Computed values

crystal  system  method  remark  initial-state contribution to the Ga 1s binding energy shift from the average over Ga atoms in the defect-free film [eV]  initial-state Ga 1s core-level binding energy shift relative to the same atom in the defect-free structure [eV]
amorphous gallium zinc oxide with an atomic Ga:Zn ratio of 2:1  Ga atom (bonded to 4 O and 1 H; to 4 O without the defect; 1.81 Å from the defect) at an O vacancy holding one H (charge +1; as H on metal; the missing O was bonded to 3 Ga; nearest metals Ga at 1.8 Å, Ga at 1.9 Å, Ga at 2.8 Å, Ga at 3.5 Å and Ga at 3.7 Å)  DFT (r2SCAN)  not checked against measurements; a learned potential made the glass; includes a lasting rearrangement of the glass; without the cell's charged background, about 0.2 eV higher per unit of positive charge; with the core hole its sign may differ  0.57  0.44
amorphous indium gallium oxide with an atomic In:Ga ratio of 1:2  Ga atom (bonded to 6 O; 3.86 Å from the defect) at an O vacancy (charge 0; the missing O was bonded to 2 In and 1 Ga; nearest metals In at 1.6 Å, Ga at 1.8 Å, In at 2.7 Å, Ga at 3.0 Å and Ga at 3.3 Å)  DFT (r2SCAN)  not checked against measurements; a learned potential made the glass; with the core hole its sign may differ  -0.26  -0.13
amorphous gallium zinc oxide with an atomic Ga:Zn ratio of 5:1  Ga atom (bonded to 5 O; 3.68 Å from the defect) at interstitial H (charge -1; as a hydroxyl; nearest metals Zn at 2.5 Å, Ga at 2.5 Å, Ga at 2.5 Å, Ga at 2.6 Å and Ga at 2.8 Å)  DFT (r2SCAN)  not checked against measurements; a learned potential made the glass; metals trap two of the electrons; includes a lasting rearrangement of the glass; without the cell's charged background, about 0.2 eV higher per unit of positive charge; with the core hole its sign may differ  -0.04  -0.12
amorphous indium gallium oxide with an atomic In:Ga ratio of 1:5  Ga atom (bonded to 4 O; 3.97 Å from the defect) at an O vacancy (charge +2; the missing O was bonded to 1 In and 2 Ga; nearest metals Ga at 2.5 Å, In at 2.7 Å, In at 3.4 Å, Ga at 3.6 Å and Ga at 3.7 Å)  DFT (r2SCAN)  not checked against measurements; a learned potential made the glass; includes a lasting rearrangement of the glass; without the cell's charged background, about 0.2 eV higher per unit of positive charge; with the core hole its sign may differ  -0.14  0.31